With HSE06 ΔSCF on r2SCAN+rVV10 geometries, we obtain for a Cl atom (bonded to Si; accepting an H bond from O) of intact adsorbed SiMeCl3 on OH-terminated amorphous HfO2 (6.7 OH nm⁻²) (adsorbate coverage of 0.84 per nm²) (remark: its lab check passed, but had no case like this; one small patch, and a learned potential made the glass; at best metastable, as a reacted form is lower; a bond of the surface opens) a BE(Cl 2p3/2) relative to E_vac of the surface prior to adsorption (single-line experimental calibration) of 204.35 eV.